crystal  symmetry  system  method  remark  computed VBM–CBM gap [eV]  experiment
monoclinic ordered MgSe0.4Te0.6  C2/m, no. 12  -  HSE03  -  1.39  -
tetragonal ordered Hf0.5Ti0.5O2  I-4m2, no. 119  uniaxial [001] strain of +2%  HSE  -  3.82  Hf0.5Ti0.5O2 (orthorhombic, Pbcn): optical gap 3.42 eV (film, as deposited, indirect allowed transition, XPS Hf:Ti 0.48:0.52, optical absorption)
monoclinic VFeP2S6  C2, no. 5  external pressure of 3 GPa  HSE  doubtful: the step to a band edge, which was taken from another method's bands, may not hold here  2.15  -
cubic ordered Ta0.5Nb0.5Cr2  F-43m, no. 216  biaxial ε∥ = +1%, (001) plane  GGA-PBEsol  -  0.00  -